Calculated properties

## H_i in a-InGaSnZnO (In:Ga:Sn:Zn = 2:1:1:2), independent structural model 5 with 145 atoms
HSE06 (relaxed in HSE06) + transition-state theory with r²SCAN prefactors results
remark: a learned potential made the glass; the activation energy is too high, to judge by measurements on In-Ga-Zn oxides
E_a of defect diffusion in charge state +1, 100–400 °C: 1.31 eV
lg(D_0 / cm² s⁻¹), charge state +1, Arrhenius fit over 100–400 °C: -0.8